ZnAlAsS(112̄0) (space group R3m), film thickness 7.8 Å
functional: DFT-r2SCAN
conduction band minimum below the vacuum level: 3.55 eV

PdSe₆I₂ (space group P1̄), 2D sheet, number of layers: 2
functional: HSE03
conduction band minimum below the vacuum level: 4.42 eV

SrIn₂SnO₆(112̄0) (space group R3̄), film thickness 5.5 Å
functional: DFT-PBEsol
conduction band minimum below the vacuum level: 4.32 eV

ordered In₀.₅Al₀.₅P₀.₅Sb₀.₅(112̄0) (space group R3m), film thickness 6.3 Å
functional: DFT-r2SCAN
conduction band minimum below the vacuum level: 4.62 eV

ordered Ga₀.₆Al₀.₄P₀.₂As₀.₈(010) (space group Cm), film thickness 4.0 Å
functional: HISS+SOC
conduction band minimum below the vacuum level: 3.49 eV

lanthanum fluorosulfide (LaSF) (space group P6̄m2), (112̄0) surface, film thickness 8.2 Å
functional: DFT-HSE06
conduction band minimum below the vacuum level: 2.99 eV

CaHgBr₂(112̄0) (space group R3̄m), film thickness 10.4 Å
functional: DFT-r2SCAN
conduction band minimum below the vacuum level: 2.15 eV

NaCdSbS₃(110) (space group C2/c), film thickness 8.5 Å
functional: SOGGA
conduction band minimum below the vacuum level: 4.22 eV

Ca2MgSe3 (space group Immm), (100) surface, 6.1 Å film
functional: DFT-HSE06
conduction band minimum below the vacuum level: 3.39 eV

NaBH₃(110) (space group P1̄), film thickness 11.2 Å
functional: DFT-HSE06
conduction band minimum below the vacuum level: 0.65 eV

ordered Cd₀.₂₅Zn₀.₇₅Te(010) (space group Cm), film thickness 6.5 Å
functional: DFT-PBEsol
conduction band minimum below the vacuum level: 3.72 eV

MgZn₂N₂(101̄1) (space group P3̄m1), film thickness 12.8 Å
functional: DFT-HSE06
conduction band minimum below the vacuum level: 2.96 eV